DFT results

At the DFT (PBEsol) level, a W substitutional (W_Ag) in fcc Ag (remark: it may have changed its form; this method missed its lab check) shows an E_f(ε) − E_f(0) for biaxial strain ε = -2% in the (111) plane of -6 meV.

According to DFT (PBEsol), a Re substitutional (Re_Au) in face-centered cubic Au (remark: it may have changed its form; this method missed its lab check) has an E_f(ε) − E_f(0) for biaxial strain ε = -2% in the (111) plane of -75 meV.